DFT results

## ordered In0.5Al0.5P (space group P-4m2), point defect Au(In), each chemical potential set to the energy per atom of the pure element
rev-vdW-DF2 with HSE06 band edges results
remark: not checked against measurements
formation energy with Fermi level in mid gap: 1.58 eV
most stable charge with Fermi level in mid gap: -1 e

## CdTe, point defect Ru(Cd), each chemical potential set to the energy per atom of the pure element
r2SCAN+rVV10 with HSE06 band edges results
remark: not checked against measurements
formation energy with Fermi level in mid gap: 3.12 eV
most stable charge with Fermi level in mid gap: 0.00 e

## rhombohedral Bi2Se3 (space group R-3m), Sn on Bi's site, with the pure elements as reservoirs
rev-vdW-DF2 with HSE06 band edges results
remark: not checked against measurements
formation energy with Fermi level in mid gap: 0.23 eV
most stable charge with Fermi level in mid gap: 1 e

## ordered Ga0.125Al0.875N (space group Cm), point defect Au(i), ordered alloy, chemical potentials referenced to the elemental phases
rev-vdW-DF2 with HSE06 band edges results
remark: a lower state may be missing; not checked against measurements
formation energy with Fermi level in mid gap: 8.26 eV
most stable charge with Fermi level in mid gap: 1 e

## ordered In0.75Al0.25As (space group P-43m), point defect Gd(In), ordered alloy, chemical potentials referenced to the elemental phases
rev-vdW-DF2 with HSE06 band edges results
remark: the guest's 4f shell is frozen; not checked against measurements
formation energy with Fermi level in mid gap: -0.83 eV
most stable charge with Fermi level in mid gap: 0.00 e

## HfZrO4 (space group P21), Ag on Zr's site, an ordered alloy, with the pure elements as reservoirs
rev-vdW-DF2 with HSE06 band edges results
remark: not checked against measurements
formation energy with Fermi level in mid gap: 10.00 eV
most stable charge with Fermi level in mid gap: -2 e

## BiSbTe3 (space group P2/m), S on Te's site, an ordered alloy, on the 2n site with 1 Sb + 2 Bi neighbours at a mean 3.04 Å, with the pure elements as reservoirs
rev-vdW-DF2 with HSE06 band edges results
remark: an unsure finite-size correction; not checked against measurements
formation energy with Fermi level in mid gap: -0.08 eV
most stable charge with Fermi level in mid gap: 0.00 e

## orthorhombic perovskite PbZrO3 (space group Pbam), point defect Fe(Pb), Wyckoff site 4g, coordinated by 4 O atoms, average bond length 2.50 Å, chemical potentials set to those of the pure elements
r2SCAN with HSE06 band edges results
remark: not checked against measurements
formation energy with Fermi level in mid gap: 0.99 eV
most stable charge with Fermi level in mid gap: 0.00 e

## GaAlSb2 (space group P-4m2), Bi on Al's site, an ordered alloy, with the pure elements as reservoirs
rev-vdW-DF2 with HSE06 band edges results
remark: not checked against measurements
formation energy with Fermi level in mid gap: 1.86 eV
most stable charge with Fermi level in mid gap: 1 e

## ordered Mg0.75Cd0.25Te (space group P-43m), point defect Si(Cd), ordered alloy, chemical potentials referenced to the elemental phases
HSE results
remark: not checked against measurements
formation energy with Fermi level in mid gap: 2.67 eV
most stable charge with Fermi level in mid gap: 1 e
formation energy with Fermi level at valence band top (charge +2): 0.10 eV
formation energy with Fermi level at valence band top (charge +1): 1.29 eV
formation energy with Fermi level at valence band top (charge 0): 2.73 eV
formation energy with Fermi level at valence band top (charge -1): 5.47 eV

## ordered AlSb0.5As0.5 (space group P-4m2), vanadium-on-Al substitution, ordered alloy, chemical potentials referenced to the elemental phases
HSE results
remark: a hybrid suits this metal reservoir poorly; not checked against measurements
formation energy with Fermi level in mid gap: 0.61 eV
most stable charge with Fermi level in mid gap: 0.00 e
formation energy with Fermi level at valence band top (charge 0): 0.61 eV
formation energy with Fermi level at valence band top (charge -1): 1.59 eV

## rhombohedral Sb2Te3 (space group R-3m), point defect Cu(Sb), each chemical potential set to the energy per atom of the pure element
HSE results
remark: an unsure finite-size correction; not checked against measurements
formation energy with Fermi level in mid gap: -0.34 eV
formation energy with Fermi level at valence band top (charge -2): 0.13 eV

## cristobalite-like GeSe2 (space group I-42d), point defect N(i), each chemical potential set to the energy per atom of the pure element
r2SCAN+rVV10 with HSE06 band edges results
remark: a lower state may be missing; not checked against measurements
formation energy with Fermi level in mid gap: 2.25 eV
most stable charge with Fermi level in mid gap: 0.00 e

## ordered Mg0.25Zn0.75Se (space group P-43m), point defect Si(Se), ordered alloy, chemical potentials referenced to the elemental phases
rev-vdW-DF2 with HSE06 band edges results
remark: not checked against measurements
formation energy with Fermi level in mid gap: 4.14 eV
most stable charge with Fermi level in mid gap: 0.00 e

## ordered Mg0.5Zn0.5O (space group Pmc21), point defect Rh(Mg), ordered alloy, chemical potentials referenced to the elemental phases
HSE results
remark: a hybrid suits this metal reservoir poorly; not checked against measurements
formation energy with Fermi level in mid gap: 5.75 eV
most stable charge with Fermi level in mid gap: 0.00 e
formation energy with Fermi level at valence band top (charge +3): 2.58 eV
formation energy with Fermi level at valence band top (charge +2): 3.06 eV
formation energy with Fermi level at valence band top (charge +1): 3.96 eV
formation energy with Fermi level at valence band top (charge 0): 5.75 eV

## B4C (space group Cm), interstitial Pd, with the pure elements as reservoirs
HSE results
remark: a lower state may be missing; a hybrid suits this metal reservoir poorly; not checked against measurements
formation energy with Fermi level in mid gap: 5.29 eV
most stable charge with Fermi level in mid gap: 0.00 e
formation energy with Fermi level at valence band top (charge +2): 4.45 eV
formation energy with Fermi level at valence band top (charge +1): 4.62 eV
formation energy with Fermi level at valence band top (charge 0): 5.29 eV
formation energy with Fermi level at valence band top (charge -2): 11.94 eV

## tetragonal BaTiO3, point defect Pt(Ba), each chemical potential set to the energy per atom of the pure element
r2SCAN with HSE06 band edges results
remark: the perfect host is probably unstable at 0 K; not checked against measurements
formation energy with Fermi level in mid gap: 7.79 eV
most stable charge with Fermi level in mid gap: 0.00 e

## cubic Sc2O3, point defect Ti(i), each chemical potential set to the energy per atom of the pure element
HSE results
remark: a lower state may be missing; a hybrid suits this metal reservoir poorly; not checked against measurements
formation energy with Fermi level in mid gap: 0.04 eV
most stable charge with Fermi level in mid gap: 3 e
formation energy with Fermi level at valence band top (charge +4): -11.01 eV
formation energy with Fermi level at valence band top (charge +3): -8.53 eV
formation energy with Fermi level at valence band top (charge +2): -5.40 eV
formation energy with Fermi level at valence band top (charge +1): -1.09 eV

## MgZn7Se8 (space group F-43m), interstitial H, an ordered alloy, with the pure elements as reservoirs
r2SCAN with HSE06 band edges results
remark: a lower state may be missing; not checked against measurements
formation energy with Fermi level in mid gap: 1.23 eV
most stable charge with Fermi level in mid gap: 1 e

## 2H-MoSe2, point defect Ca(Mo), each chemical potential set to the energy per atom of the pure element
HSE results
remark: a hybrid suits this metal reservoir poorly; not checked against measurements
formation energy with Fermi level in mid gap: 1.99 eV
most stable charge with Fermi level in mid gap: -1 e
formation energy with Fermi level at valence band top (charge 0): 2.44 eV
formation energy with Fermi level at valence band top (charge -1): 2.69 eV
formation energy with Fermi level at valence band top (charge -2): 3.66 eV

## 3R-MoS2, point defect Ag(i), each chemical potential set to the energy per atom of the pure element
r2SCAN+rVV10 with HSE06 band edges results
remark: a lower state may be missing; not checked against measurements
formation energy with Fermi level in mid gap: 1.77 eV
most stable charge with Fermi level in mid gap: 1 e

## ordered AlSb0.75As0.25 (space group P-43m), point defect W(i), ordered alloy, chemical potentials referenced to the elemental phases
r2SCAN+rVV10 with HSE06 band edges results
remark: a lower state may be missing; not checked against measurements
formation energy with Fermi level in mid gap: 3.73 eV
most stable charge with Fermi level in mid gap: 1 e

## 1T-HfS2 (space group P-3m1), Bi on S's site, with the pure elements as reservoirs
HSE results
remark: not checked against measurements
formation energy with Fermi level in mid gap: 3.59 eV
most stable charge with Fermi level in mid gap: 3 e
formation energy with Fermi level at valence band top (charge +4): 0.31 eV
formation energy with Fermi level at valence band top (charge +3): 0.79 eV
formation energy with Fermi level at valence band top (charge +1): 2.67 eV
formation energy with Fermi level at valence band top (charge 0): 3.93 eV

## GaSb, point defect Re(Ga), each chemical potential set to the energy per atom of the pure element
r2SCAN+rVV10 with HSE06 band edges results
remark: an unsure finite-size correction; not checked against measurements
formation energy with Fermi level in mid gap: 3.44 eV
most stable charge with Fermi level in mid gap: 0.00 e